Calculated properties

## amorphous Al2O3 with 7.2 OH per nm², surface Al atom (bonded to 5 O; 3.2 Å below the surface's top heavy atom; one of 3 alike)
r2SCAN ΔSCF on r2SCAN+rVV10 geometries results
remark: one small patch, and a learned potential made the glass; the surface is metastable, as it has a lower form; its calibration, in a metal, may not carry over
Al 2p3/2 binding energy (referenced to the vacuum level, calibrated to one measured line): 79.84 eV

## bare RuAl(110) surface, surface Al atom (bonded to 6 Ru and 2 Al, and to F of the adsorbate; 0.1 Å above the adsorbate-free surface's top heavy atom) beside reacted SF6 (split into F3S (on Ru), 2 × F (on Al and Ru) and F (on Al)), coverage 1.00 per nm²
PBEsol ΔSCF on r2SCAN+rVV10 geometries results
remark: its lab check passed, but had no case like this; its calibration, in a metal, may not carry over; other products may be lower
Al 2p3/2 BE (vs. E_F, one-point calibration to experiment): 72.30 eV